DFT results

r2SCAN meta-GGA predicts that an O atom (bonded to 1 In and 3 Zn; 3.94 Å from the defect) at interstitial H (charge +1; as a hydroxyl; nearest metals Zn at 2.5 Å, In at 2.6 Å, In at 2.7 Å, In at 3.1 Å and Ga at 3.2 Å) in amorphous InGaZnO_x (In/Ga/Zn molar ratio 5/1/6) (remark: such values missed their lab check; a learned potential made the glass) has a ¹⁷O quadrupolar coupling constant C_Q of 2.23 MHz and an EFG asymmetry parameter η of 0.26. HSE06 on r2SCAN geometries gives an O atom (bonded to 1 In and 2 Ga; 2.21 Å from the defect) at interstitial H (charge +1; as a hydroxyl; nearest metals Ga at 2.3 Å, Zn at 2.6 Å, Zn at 2.7 Å, Ga at 2.9 Å and In at 3.1 Å) in amorphous InGaZnO4 with a low mass density of 5.53 g cm⁻³ (remark: such values missed their lab check; a learned potential made the glass) a ¹⁷O quadrupolar coupling constant C_Q of 5.09 MHz.